Simulation summary

monoclinic Zr₄NiPdGe₂Si₂ [Cm, monoclinic] was studied in PBEsol, where its theoretical VBM–CBM gap equals 0.00 eV. Within HSE06, orthorhombic CdMgSe₂ [Pmmn, orthorhombic] is found to have a theoretical VBM–CBM gap of 1.10 eV. cubic Mg₆Si₂NF [Fm-3m, cubic] (-0.8% biaxial strain in the (111) plane) was studied in PBEsol, where its theoretical VBM–CBM gap equals 0.00 eV. Within DD-r2SCANH, monoclinic MnS₆F₂ [C2/m, monoclinic] (spins ferromagnetic) is found to have a theoretical VBM–CBM gap of 2.95 eV. cubic SnTe₂ [Fd-3m, cubic] was studied in r²SCAN, where its theoretical VBM–CBM gap equals 0.00 eV. tetragonal Cu₂SiSe₄ [I-42m, tetragonal] was studied in HSE06, where its theoretical VBM–CBM gap equals 0.00 eV. Within DD-r2SCANH, monoclinic GaInAl₂N₄ [C2/m, monoclinic] is found to have a theoretical VBM–CBM gap of 3.76 eV. trigonal In₆AsP₅ [P31m, trigonal] (+4.5% shear strain between [11-20] and [1-100]) was studied in r²SCAN, where its theoretical VBM–CBM gap equals 0.79 eV.